r2SCAN+rVV10, without spin-orbit coupling, over all directions run on KP3I4 in P-1 finished: electron effective mass m* = 0.66 m₀